Calculated properties

B on Al's site next to Y on Al's site in wurtzite AlN in P63mc (charge +1, spin 1/2, about Cs symmetry, nucleus: N with 3 Al at 1.91 to 1.94 Å and 1 Y at 2.96 Å, with the most spin) was studied in HSE06 hybrid DFT, where its isotropic ¹⁴N hyperfine coupling a equals 25.3 MHz, its axial ¹⁴N hyperfine coupling b (A∥ = a + 2b) equals 36.8 MHz, its quadrupole coupling eQVzz/h of ¹⁴N equals 5.58 MHz, its field-gradient asymmetry η equals 0.08, its net spin on the atom (in its Voronoi cell) equals 0.816 electrons and its net s spin on the atom (in its PAW sphere) equals 0.019 electrons.

Within DD-PBE0 on HSE06 geometries, Ca on Ga's site next to In on Ga's site in wurtzite GaN in P63mc (charge 0, spin 1/2, about C1 symmetry, nucleus: N with 3 Ga at 1.95 to 1.98 Å and 1 Ca at 2.26 Å, with the most spin) is found to have an isotropic ¹⁴N hyperfine coupling a of 25.4 MHz, an axial ¹⁴N hyperfine coupling b (A∥ = a + 2b) of 34.1 MHz, a quadrupole coupling eQVzz/h of ¹⁴N of 3.52 MHz and a net spin on the atom (in its Voronoi cell) of 0.717 electrons.